Simulation summary

Within TM, Hf2S2SeTe [P3m1] is found to have a theoretical band gap of 0.0 eV. Co3Si [#225] was studied in HSE (remark: without LO-TO splitting), where its highest-frequency Γ mode without LO–TO splitting equals 316 cm-1. Within GGA-PBEsol, NaLi2TlI4 [#65] is found to have a hole effective mass (harmonic mean over directions) of 1.088 m_e and a Γ-point frequency of the computational cell's topmost phonon branch of 214.6 cm-1. Within r²SCAN, Ta4GeSi [I422] is found to have a ρ(300 K) of 44 uOhm cm.